First-principles data

| compound | space group | case | method | remark | result |
|---|---|---|---|---|---|
| reaction 2 NiCp2(g) + 2 SiHCl3(g) + 2 H2(g) → Ni2Si(s) + SiCl4(g) + 4 CpH(g) + 2 HCl(g) | - | - | RPBE//rev-vdW-DF2 | this method missed its lab check, putting depositions too far uphill | electronic contribution to the reaction energy -1.93 eV; Gibbs reaction energy at 200 °C, all gases at 1 bar each -2.45 eV; Gibbs reaction energy at 300 °C, all gases at 1 bar each -2.60 eV; Gibbs reaction energy at 400 °C, all gases at 1 bar each -2.75 eV |
| InGaZnO4 in the amorphous phase | - | In atom (bonded to 4 O at 2.03 to 2.11 Å), pristine, quenched model 4 | LAK on r2SCAN geometries | such values missed their lab check, which had only other elements; a learned potential made the glass | ¹¹⁵In quadrupolar coupling constant C_Q 218 MHz |
| gaseous 1-methoxy-2-methyl-2-propanol (Hmmp) | - | C atom (bonded to 3 H and O), isolated gas-phase molecule | r2SCAN ΔSCF on r2SCAN+rVV10 geometries | - | vacuum-referenced C 1s core-level binding energy calibrated against one experimental peak 292.32 eV; XPS chemical shift of C 1s vs. C bonded to 4 H in CH4(g) 1.47 eV; initial-state C 1s chemical shift referenced to C bonded to 4 H atoms in the free CH4 molecule 1.90 eV; final-state effect on the C 1s core-electron binding energy shift from C bonded to 4 H in gaseous CH4 -0.43 eV |
| gaseous Mn(allyl) | - | name: (allyl)manganese | PBE0-D3(BJ)//ωB97X-D3(BJ) | the quintet is spin-contaminated, so the true gap may differ much | electronic energy of the quintet state with respect to the septet state 0.53 eV |
| elementary step RuO4* → RuO3* + O* on H-covered Ru(0001) with 11.8 preadsorbed H atoms per nm² | - | 1.02 nm² surface supercell | harmonic transition-state theory on rev-vdW-DF2 | this method missed its lab check on clean surfaces' barriers; it may split as it lands; may be too fast, as any rise to the separated fragments isn't counted | log10 of the forward rate coefficient in s⁻¹ at 200 °C 10.0; log10 of the forward rate coefficient in s⁻¹ at 300 °C 10.4; log10 of the forward rate coefficient in s⁻¹ at 400 °C 10.7 |
| cyclo[C(CH2CH3)CH2CH2CHCHCH]* on Mo(321) | - | - | r2SCAN+rVV10//rev-vdW-DF2 | the same calculation in rev-vdW-DF2 missed its lab check on binding energies | ΔG_ads (harmonic approximation, 200 °C, 10 Pa) -2.03 eV; ΔG_ads (harmonic approximation, 300 °C, 10 Pa) -1.73 eV; ΔG_ads (harmonic approximation, 400 °C, 10 Pa) -1.43 eV |
| gas-phase reaction Ru(acac)3 + H2O → Ru(OH)(acac)2 + Hacac | - | acac: acetylacetonato | transition-state theory on ωB97M(2)//PBE0-D3(BJ) | not checked against measurements; the saddle lies below the separated products; the barrier from the reactants' complex may be much higher | log10 of the pseudo-first-order rate constant in s⁻¹ at 100 Pa of co-reactant and 200 °C -8.2; log10 of the pseudo-first-order rate constant in s⁻¹ at 100 Pa of co-reactant and 300 °C -6.3; log10 of the pseudo-first-order rate constant in s⁻¹ at 100 Pa of co-reactant and 400 °C -5.0 |
| free pair of neutral carbon and chromium atoms | - | zero of energy at infinitely separated atoms, lowest electronic state obtained | scalar-relativistic MP2 | not checked against measurements | interatomic potential energy U(r) at r = 0.35 Å 869.1 eV; interatomic potential energy U(r) at r = 0.4 Å 625.0 eV; interatomic potential energy U(r) at r = 0.45 Å 461.2 eV; interatomic potential energy U(r) at r = 0.5 Å 342.3 eV; interatomic potential energy U(r) at r = 0.6 Å 186.0 eV; interatomic potential energy U(r) at r = 0.7 Å 101.3 eV |
| gaseous ClOF⁺ | - | doublet, cation of: fluorooxochlorine | ωB97X-D3(BJ) | - | harmonic vibrational frequency of mode 1 of 3 (ascending order) 416 cm^-1; harmonic vibrational frequency of mode 2 of 3 (ascending order) 856 cm^-1; harmonic vibrational frequency of mode 3 of 3 (ascending order) 1156 cm^-1 |
| amorphous In-Zn mixed oxide with a molar In-to-Zn ratio of 1:1 | - | In atom (bonded to 5 O; 2.26 Å from the defect) at an O vacancy (charge +2; the missing O was bonded to 4 In; nearest metals In at 2.1 Å, In at 2.3 Å, In at 2.6 Å, In at 2.7 Å and Zn at 3.0 Å) | LAK on r2SCAN geometries | such values missed their lab check, which had only other elements; a learned potential made the glass; includes a lasting rearrangement of the glass | ¹¹⁵In quadrupolar coupling constant C_Q 142 MHz |
| SiH(CH3)3 adsorbed on Cu(111) | - | - | rev-vdW-DF2 | - | shortest H-Cu distance (adsorbate H, surface Cu) 1.73 angstrom; d(C–Si) in the adsorbate 1.87 angstrom; d(Si–H) in the adsorbate 1.55 angstrom |
| vacuum-separated Hf0.5Zr0.5O2 (001) slab containing 4 cation planes and constructed from the tetragonal structure (space group P42/nmc) | - | clean slab, Hf and Zr on alternating planes, indexed to a 3.6 × 3.6 × 5.2 Å bulk cell | one-shot HSE06 on r2SCAN+rVV10 orbitals and geometries | not checked against measurements | bulk energy difference ΔE, parent phase minus monoclinic (P21/c) phase 125.5 meV per cation |
| monoclinic HfO2(-111) hydroxylated to 2.3 bridged and 2.3 terminal OH groups/nm² | - | surface O atom (bonded to 2 H and Hf; donating an H bond to O; 0.1 Å above the adsorbate-free surface's top heavy atom) beside reacted hexafluoroacetylacetone (enol) (split into C5HF6O2 (on Hf) and H (on O)), surface coverage 0.76 nm⁻² | r2SCAN ΔSCF on r2SCAN+rVV10 geometries | its lab check passed, but had no case like this; other products may be lower | O 1s core ionization energy (relative to the vacuum level of the surface with no adsorbate, calibrated using one experimental peak) 538.75 eV; O 1s chemical shift referenced to the substrate's own O 1s line 3.54 eV; initial-state O 1s chemical shift referenced to the substrate signal 1.76 eV; O 1s final-state shift vs. the substrate line 1.78 eV |
| CrB-type YGe | Cmcm | axes c < a < b | RPBE + Boltzmann transport with electron-phonon scattering | the same calculation in r2SCAN missed its lab check on Hall coefficients for a constant mean free path; so anisotropic that a polycrystal's value can lie far from the mean | low-field ordinary Hall constant at 295 K for a field applied along the a direction (positive if hole-like) -0.529 ×10⁻¹⁰ m³/C; ordinary low-field Hall coefficient RH for B ∥ b at 295 K (negative for electrons) 3.82 ×10⁻¹⁰ m³/C; weak-field ordinary Hall constant at 295 K for a c-axis field (positive if hole-like) 9.03 ×10⁻¹⁰ m³/C; direction-averaged initial slope dρ_H/dB of the ordinary Hall resistivity at 295 K (negative if electron-like) 4.11 ×10⁻¹⁰ m³/C; lattice-scattering-limited Hall mobility at 295 K based on averages over directions 14 cm2/V·s |
| NbBr5 + HCl → NbBr4Cl + HBr (gas-phase protonolysis) | - | - | ωB97X-D3(BJ) | - | Nb-Cl distance (new bond, first product) 2.30 angstrom; MBO(Nb–Cl) for the new bond in the first product 1.14; q_Nb (Hirshfeld, product 1) 0.63 e; interatomic distance R(H-Br) of the newly created bond in the second product 1.42 angstrom; Mayer bond order of the second product's new hydrogen–bromine bond 0.99 |
| AlH(CH3)Cl(ads) on CoAl(110) with Al/Co termination | - | - | detailed balance with unit sticking on RPBE//rev-vdW-DF2 | the same calculation in rev-vdW-DF2 missed its lab check on binding energies; some starts fell apart, so it may be short-lived | log₁₀ of the desorption rate coefficient in s⁻¹ at 200 °C -2.9; log₁₀ of the desorption rate coefficient in s⁻¹ at 300 °C 0.5; log₁₀ of the desorption rate coefficient in s⁻¹ at 400 °C 2.9 |
| NiCl2 surface with (10-14) orientation | - | reaction Ni* + pyridine(g) → Ni(py)* (py = pyridine) at a top Ni atom (originally bonded to 5 Cl), surface unit cell of 1.44 nm² | rev-vdW-DF2//r2SCAN+rVV10 | not checked against measurements | ligand-uptake reaction energy -1.30 eV |
| gas-phase conversion of WF6 to W(SiCl3)F5 via silylation by Si2Cl6 with release of SiCl3F | - | - | ωB97X-D3(BJ) | - | ΔrS(298 K, 1 bar) 31.7 J/(mol K); ZPE contribution to the enthalpy of reaction 0.2 kJ/mol |
| TiN(111), with a full layer of O in the places of the next N, and H on one O in three | - | intact adsorbed AlEt3, coverage 1.08 per nm² | r2SCAN on r2SCAN+rVV10 geometries | an idealized termination | work function of the adsorbate-covered surface 4.51 eV |
| gas-phase dissociative ionization e⁻ + SeCl(NHMe) → SeCl + NHMe⁺ (rearranged) + 2 e⁻ | - | - | PBE0-D3(BJ)//ωB97X-D3(BJ) | not checked against measurements | thermodynamic energy threshold E_thr at 0 K 8.55 eV |
| cubic aluminum | Fm-3m | interstitial O paired with W substituting for Al, 108-atom host supercell, defects separated by 2.18 Å, no host atom adjacent to both, 3 aluminum atoms next to the oxygen | r2SCAN meta-GGA | - | relaxation volume change ΔV_rel on pairing 3.1 Å^3; largest displacement among the host lattice atoms 0.14 angstrom; W Bader charge -3.10 e; d_min(W-Al) 2.64 angstrom; offset Δr(W) from the lattice site 0.24 angstrom; O Bader charge -1.75 e |
| hydroxylated anatase TiO2(001), OH_t density = 4.7 nm⁻² (t = terminal) | - | reaction O-H* + O-TiCl3* → (O)2TiCl2* + HCl (later ligand exchange; following O-H* + TiCl4 → O-TiCl3* + HCl; the grafted Ti is bonded to one O and one OH of the surface), surface cell area 1.28 nm² | transition-state theory on HSE06-D3(BJ)//r2SCAN+rVV10 | r2SCAN+rVV10 missed its lab check on barriers | log10 of the rate constant in s⁻¹ at 100 °C 8.4; log10 of the rate constant in s⁻¹ at 200 °C 9.4; log10 of the rate constant in s⁻¹ at 300 °C 10.0; log10 of the rate constant in s⁻¹ at 400 °C 10.4 |
| second intermediate in the aqueous cleavage of the Si-Si bond of SiH2(OH)-SiH2BH3⁻ (a cluster model of boron-doped silicon) by OH⁻ | - | 3 further explicit waters, etchant at 1 mol/L, associative path; at this point: with the bond broken and a new group on the center | B3LYP-D4/C-PCM | continuum solvation is poor at so high a charge | Si–Si(leaving group) distance 3.948 angstrom |
| the first transition state in the aqueous cleavage of the Zn-O bond of Zn(OH)(H2O)2-OZn(OH)(H2O)2 (a cluster model of an oxide of In, Ga, Zn or Sn, such as IGZO or ITO) by HF2⁻ | - | 3 further explicit waters, etchant at 1 mol/L, a path on which the metal first binds the new group; at this point: Zn-F forms | B3LYP-D4/C-PCM | - | length of the Zn–O bond to the leaving group 1.942 angstrom; magnitude of the imaginary vibrational frequency 101 cm^-1; length of the forming Zn–F bond 2.571 angstrom; angle between the incoming and leaving groups at the reaction center 84 ° |